AuCu5 in P-62m
functional: r2SCAN-L
DOS within ~0.2 eV of E_F: 0.311 states/eV per atom

SnRhIrSc₃ in I4/mmm, No. 139
functional: DFT (PBEsol)
formation enthalpy: -0.89 eV per atom

CoTiAs in Pnma, No. 62, Zr_Ti defect, 1 in 8
functional: HSE06 hybrid DFT
DOS within ~0.4 eV of E_F: 0.251 states/eV per atom

Cu8Ge in I4/mmm, (100) surface, 11.4 Å film
functional: r2SCAN meta-GGA
average nearest-neighbour interatomic distance: 2.472 Å
slab thickness between the outermost nuclei: 9.934 Å
minimum interatomic distance: 2.411 Å